First-principles data

According to r2SCAN+rVV10, a two-dimensional structure of WTe2 (space group #187) (3 layers) has an electron effective mass of 0.30 electron masses.
At the r2SCAN-L level, half-Heusler TiIrAs (space group #216) shows an electron effective mass of 0.22 electron masses.